First-principles data

phosphorene monolayer on a Sn(100) electrode
functional: r2SCAN+rVV10
unrelaxed separation energy per unit area: 0.473 J m⁻²
interfacial spacing: 3.25 Å
contact work function: 4.19 eV
vacuum level with the sheet relative to that without it: 0.335 eV

Fm-3m Al(111) on R-3 CaSnO3(0001)
functional: r2SCAN+rVV10
remark: this method failed a lab check: work of separation
work of interfacial separation: 0.492 J m⁻²

Ru(0001)/antifluorite-type Li2O(110) stack
functional: r2SCAN+rVV10
remark: this method failed a lab check: a work of adhesion's change between two substrates
work of separation (WoS): 1.23 J m⁻²
W_adh (upper limit 2 × metal surface energy): 1.23 J m⁻²
contact angle (CA): 128 deg

CdS/CdSe heterojunction grown on InP(001)
functional: HSE06+SOC
conduction band step from CdS to CdSe: -0.134 eV
valence band step from CdSe to CdS: -0.654 eV
calculated E_g(CdS): 2.09 eV
calculated E_g(CdSe): 1.30 eV

P6_3/mmc Hf(0001)/P4/mmm TiAl(101) interface
functional: r2SCAN+rVV10
work of interfacial separation: 3.73 J m⁻²
shortest interfacial contact distance: 2.73 Å
contact potential difference: 0.117 eV

R3m Ga3PO7(11-20)/Fd-3m Si(111) interface
functional: r2SCAN+rVV10
work of interfacial separation: 2.44 J m⁻²
shortest interfacial contact distance: 1.72 Å
interface dipole Δ: -0.688 eV

Immm Ti3B4(001)/Fm-3m Na2Te(110) interface, lattice match 2
functional: r2SCAN+rVV10
remark: this method failed a lab check: work of separation
work of interfacial separation: 0.865 J m⁻²

Fm-3m ScS(100)/P6_3/mmc Ti3Al(10-10) interface
functional: r2SCAN+rVV10
work of interfacial separation: 1.99 J m⁻²
shortest interfacial contact distance: 2.40 Å
contact potential difference: -0.748 eV